Simulation summary

GGA-PBE gives SnSi3O8 (C2) (+1% biaxial strain in the (001) plane) a longest distance from Si to its first shell of neighbours of 1.641 Å and a strain normal to the (001) plane of -0.099 %.
r²SCAN predicts that SnGe2SiO8 (Imm2) (at 12 GPa) has a longest distance from Si to its first shell of neighbours of 1.827 Å and a change in volume of -4.285 %.
GGA-PBE predicts that GeSi2O6 (C222) has a longest distance from Si to its first shell of neighbours of 1.637 Å.
GGA-PBE predicts that Hf4Sn2SiGeO16 (Pmmm) (-0.5% uniaxial strain along [010]) has a longest distance from Si to its first shell of neighbours of 1.923 Å and a mean transverse strain of 0.091 %.